Computed values

We ran r²SCAN on PtPd2NiSi2 (space group P-4m2) (+1.5% isotropic strain within the (100) plane) and found that its density of states within about 0.2 eV of the Fermi level is 0.519 states/eV per atom. When W2Co2CuAl3 (space group Pmmm) (+1.5% (100) biaxial strain, out-of-plane dimension fixed) is calculated with GGA-PBE, the density of states within about 0.2 eV of the Fermi level is 0.826 states/eV per atom, the energy relative to the unstrained cell is 6.949 meV/atom and the mean in-plane stress, positive in tension is 5.346 GPa. When BaSrRu2O6 (space group Fm-3m) (under an applied pressure of 7.5 GPa) is calculated with GGA-PBE, the density of states within about 0.2 eV of the Fermi level is 0.500 states/eV per atom, the spin polarisation near the Fermi level is 1.91 % and the largest spin moment on one atom is 0.880 μB. When B2 NbRu (space group Pm-3m) is calculated with vdW-DF-cx, the density of states within about 0.2 eV of the Fermi level is 1.553 states/eV per atom and the mean Fermi velocity is 3.164 10⁵ m/s. We ran LDA on Ta4Si3Ge (space group Pmmm) and found that its density of states within about 0.2 eV of the Fermi level is 0.423 states/eV per atom. We ran PBEsol+D3 on ZnO (space group P4/nmm) (remark: doubtful) and found that its density of states within about 0.2 eV of the Fermi level is 0.060 states/eV per atom. When rocksalt VC (+0.8% isotropic strain within the (001) plane) is calculated with GGA-PBEsol, the density of states within about 0.2 eV of the Fermi level is 0.562 states/eV per atom, the mean Fermi velocity is 4.675 10⁵ m/s, the energy relative to the unstrained cell is 2.299 meV/atom and the mean in-plane stress, positive in tension is 5.962 GPa. When PtTe (space group R-3m) (+2% biaxial strain in the (0001) plane, other dimensions held) is calculated with GGA-PBEsol, the density of states within about 0.2 eV of the Fermi level is 0.493 states/eV per atom and the mean Fermi velocity is 7.709 10⁵ m/s. When InGaSbCl (space group P3m1) is calculated with GGA-PBE, the density of states within about 0.2 eV of the Fermi level is 0.277 states/eV per atom. We ran GGA-PBE on SrZrPt2Bi2 (space group R3m) (+0.75% isotropic strain within the (0001) plane) and found that its density of states within about 0.2 eV of the Fermi level is 0.162 states/eV per atom, its energy relative to the unstrained cell is 0.930 meV/atom and its mean in-plane stress, positive in tension is 0.946 GPa. When HfTaNbSi6 (space group P2) is calculated with PBE+rVV10L, the density of states within about 0.2 eV of the Fermi level is 0.219 states/eV per atom. When ZrAgTeSe (space group R3m) (at 8 GPa) is calculated with GGA-PBEsol, the density of states within about 0.2 eV of the Fermi level is 0.570 states/eV per atom and the mean Fermi velocity is 4.455 10⁵ m/s. When Mn3GaN (space group Pm-3m) is calculated with GGA-PBE, the density of states within about 0.2 eV of the Fermi level is 0.715 states/eV per atom, the spin polarisation near the Fermi level is -29.79 % and the largest spin moment on one atom is 1.032 μB. In the lab, it shows an ordered moment of 2.34 μB (cubic, for Mn, 4.2 K). We ran LDA on CoNiPI (space group P3m1) and found that its density of states within about 0.2 eV of the Fermi level is 0.744 states/eV per atom and its mean Fermi velocity is 2.831 10⁵ m/s. When TiNbS3Se (space group P3m1) is calculated with r²SCAN+rVV10, the density of states within about 0.2 eV of the Fermi level is 0.471 states/eV per atom. We ran WC on VNbO4 (space group P-4m2) (on the lattice of LuNbO4) and found that its density of states within about 0.2 eV of the Fermi level is 0.346 states/eV per atom, its spin polarisation near the Fermi level is 87.09 % and its largest spin moment on one atom is 1.730 μB.